First-principles data

Q: What does r2SCAN-D4//ωB97X-D3(BJ) give for the gas-phase dissociative ionization e⁻ + ZnCl2(AsH3) → ZnCl2 + AsH3⁺ + 2 e⁻ (remark: not checked against measurements)?
A: The thermodynamic energy threshold E_thr at 0 K is 10.05 eV.

Q: What does PBE0-D3(BJ)/SMD//B3LYP-D4 give for the aqueous cleavage of the Si-O bond of Si(CH2Cl)(OH)2-OSiH3 (a cluster model of a low-k film or a silane's monolayer) by acid hydrolysis with H3O⁺ (3 further explicit waters, etchant at 1 mol/L, an alternative to the lowest path found, associative path) (remark: this method missed its lab check; probably too high, as the hydronium must stay beside the bond)?
A: The ΔG‡ at 25 °C (maximum rise in G from the reactants or any prior minimum) is 104.6 kJ mol⁻¹.

Q: What does r2SCAN+rVV10 give for 4-atom Sb nucleus on H-terminated Si(111) (1 H per top Si) (unreacted with the surface) (remark: this method missed its lab check; the flat form isn't level)?
A: The energy of the heaped or upright form less the flat-lying form is -1.67 eV.

Task: estimate the ωB97M-V//PBE0-D3(BJ) result for the gas-phase reaction V(OtBu)4 → V(OH)(OtBu)3 + Me2C=CH2 (remark: not checked against measurements).
Answer: reaction enthalpy change, ΔH_rxn (298 K) 80.5 kJ mol⁻¹, free energy change ΔG for the reaction at 298 K, 1 bar 19 kJ mol⁻¹, free energy change ΔG for the reaction at 500 K, 1 bar -25 kJ mol⁻¹ and free energy change ΔG for the reaction at 700 K, 1 bar -69 kJ mol⁻¹